Calculated properties

(11-20)-oriented K<sub>2</sub>MgCoH<sub>6</sub> surface (#164), film 5.7 angstroms in thickness by SG4 => work function 2.4 eV
Ni2ZnAl2 (P-3m1) by GGA-PBEsol => calculated band gap 0.0 eV